DFT results

[r2SCAN+rVV10] hexagonal Ru(10-10)/tetragonal PbClF(001) interface (remark: this method failed a lab check: work of separation): ideal work of separation = 0.975 J/m²
[r2SCAN+rVV10] Cmce Ga(111) on Fm-3m CaS(100) (remark: this method failed a lab check: work of separation): ideal work of separation = 0.718 J/m²
[r2SCAN+rVV10] hexagonal Ta2GaC(0001)/hexagonal BN(0001) interface (remark: this method failed a lab check: work of separation): ideal work of separation = 0.740 J/m²
[r2SCAN+rVV10] cubic NaCl(100)/monoclinic Ba2Bi2O5(100) interface: ideal work of separation = 0.298 J/m², shortest film–substrate distance = 2.32 Å, potential step due to the interface dipole = 0.00191 eV
[r2SCAN+rVV10] cubic Al(100)/tetragonal BaWO4(001) interface (remark: this method failed a lab check: work of separation): ideal work of separation = 0.544 J/m²
[r2SCAN+rVV10] orthorhombic CaSc2O4(001)/cubic PbTe(100) interface: ideal work of separation = 0.648 J/m², shortest film–substrate distance = 2.41 Å, potential step due to the interface dipole = -0.746 eV
[r2SCAN+rVV10] hexagonal AlN(10-10)/orthorhombic Mg2SiO4(100) interface: ideal work of separation = 2.98 J/m², shortest film–substrate distance = 1.89 Å, potential step due to the interface dipole = 2.06 eV
[r2SCAN+rVV10] P6/mmm TiB2(0001) on Pmc21 AlGaN2(010) [wurtzite (10-10)] (remark: this method failed a lab check: work of separation): ideal work of separation = 4.12 J/m²
[r2SCAN+rVV10] cubic Pd(111)/hexagonal Ti3Al(10-10) interface, fit 3: ideal work of separation = 5.53 J/m², shortest film–substrate distance = 2.49 Å, junction contact potential = 1.78 eV
[r2SCAN+rVV10] Fm-3m CeO2(111) on Pc Ag2ZnSiS4(010): ideal work of separation = 0.792 J/m², shortest film–substrate distance = 1.94 Å, potential step due to the interface dipole = -1.03 eV
[r2SCAN+rVV10] F-43m GaP(110) on Pmc21 ScAlN2(010) [wurtzite (10-10)], fit 2: ideal work of separation = 1.39 J/m², shortest film–substrate distance = 1.79 Å, potential step due to the interface dipole = 2.93 eV
[r2SCAN+rVV10] Im-3m W(100) on Fm-3m NaBr(100) (remark: this method failed a lab check: work of separation): ideal work of separation = 0.528 J/m²
[r2SCAN+rVV10] Fm-3m MgS(100) on P-1 HfZrO4(001) [baddeleyite (001)]: ideal work of separation = 1.76 J/m², shortest film–substrate distance = 1.96 Å, potential step due to the interface dipole = -0.558 eV
[r2SCAN+rVV10] rhombohedral Ba3Nb2O8(0001)/cubic PbS(100) interface: ideal work of separation = 0.513 J/m², shortest film–substrate distance = 2.39 Å, potential step due to the interface dipole = -2.17 eV
[r2SCAN+rVV10] cubic SrF2(111)/orthorhombic Bi2S3(100) interface, fit 2: ideal work of separation = 0.309 J/m², shortest film–substrate distance = 2.62 Å, potential step due to the interface dipole = -0.519 eV
[r2SCAN+rVV10] cubic CuBr(100)/orthorhombic AgCuS(010) interface: ideal work of separation = 0.757 J/m², shortest film–substrate distance = 2.15 Å, potential step due to the interface dipole = 0.227 eV
[r2SCAN+rVV10] cubic Ta(110)/hexagonal AlN(11-20) interface, fit 2 (remark: this method failed a lab check: work of separation): ideal work of separation = 2.66 J/m²
[r2SCAN+rVV10] hexagonal TiB2(0001)/hexagonal AlN(11-20) interface, fit 4 (remark: this method failed a lab check: work of separation): ideal work of separation = 3.06 J/m²
[r2SCAN+rVV10] cubic BAs(110)/orthorhombic Si2N2O(110) interface: ideal work of separation = 1.79 J/m², shortest film–substrate distance = 1.51 Å, potential step due to the interface dipole = 0.337 eV
[r2SCAN+rVV10] hexagonal NbSe2(0001)/cubic Pt(111) interface: ideal work of separation = 1.57 J/m², shortest film–substrate distance = 2.39 Å, junction contact potential = -0.0363 eV
[r2SCAN+rVV10] cubic AcH2(111)/cubic LiCl(100) interface, fit 2 (remark: this method failed a lab check: work of separation): ideal work of separation = 0.533 J/m²
[r2SCAN+rVV10] orthorhombic BiInO3(010)/orthorhombic Zn2SnO4(010) [spinel (110)] interface: ideal work of separation = 1.81 J/m², shortest film–substrate distance = 1.99 Å, potential step due to the interface dipole = -0.409 eV
[r2SCAN+rVV10] hexagonal GaS(0001)/cubic HfO2(111) interface: ideal work of separation = 0.468 J/m², shortest film–substrate distance = 3.19 Å, potential step due to the interface dipole = -0.601 eV
[r2SCAN+rVV10] Re(0001)/Ta-terminated TaN(10−11) (tungsten carbide structure) interface: ideal work of separation = 4.60 J/m², work of adhesion (capped at twice the metal surface energy) = 4.60 J/m², contact angle (CA) = 64.2 deg, interfacial separation = 2.35 Å
[r2SCAN+rVV10] hexagonal ZrB2(10-11)/hexagonal AlN(10-10) interface, fit 3 (remark: this method failed a lab check: work of separation): ideal work of separation = 2.25 J/m²
[r2SCAN+rVV10] tetragonal NbGa3(001)/cubic SrS(100) interface (remark: this method failed a lab check: work of separation): ideal work of separation = 0.668 J/m²
[r2SCAN+rVV10] cubic CaF2(110)/tetragonal OsAl2(101) interface: ideal work of separation = 0.910 J/m², shortest film–substrate distance = 1.81 Å, potential step due to the interface dipole = -2.52 eV
[r2SCAN+rVV10] cubic ThN(111)/hexagonal GaN(0001)A interface (remark: this method failed a lab check: work of separation): ideal work of separation = 3.78 J/m²
[r2SCAN+rVV10] cubic GaP(110)/monoclinic Nb2O5(100) interface: ideal work of separation = 0.407 J/m², shortest film–substrate distance = 1.67 Å, potential step due to the interface dipole = -0.556 eV
[r2SCAN+rVV10] cubic Ar(100)/tetragonal AlGaAs2(001) [zincblende (100)] interface: ideal work of separation = 0.117 J/m², shortest film–substrate distance = 3.69 Å, potential step due to the interface dipole = -0.155 eV
[r2SCAN+rVV10] cubic Pt(100)/orthorhombic PbCl2(001) interface, fit 3 (remark: this method failed a lab check: work of separation): ideal work of separation = 1.05 J/m²
[r2SCAN+rVV10] cubic ZnSe(110)/orthorhombic LaRhO3(100) interface, fit 2: ideal work of separation = 1.47 J/m², shortest film–substrate distance = 2.04 Å, potential step due to the interface dipole = 0.277 eV